orthorhombic Co3MnNi3Pt (space group Amm2, #38), on the lattice of MnFeCo3Ni3 / DFT (PBEsol) / net spin moment 1.12 μ_B/atom
tetragonal Fe2Ni3PtRe4 (space group P4mm, #99) / r2SCAN+SOC / net spin moment 0.49 μ_B/atom
Fe2Pd3Au (space group P4/mmm), spins alternating (110) planes / DFT (PBEsol) / net spin moment 0.00 μ_B/atom
Hf2VS2Se4 (space group P-3m1), -1.6% uniaxial strain along [0001] / v2-sregTM / net spin moment 0.12 μ_B/atom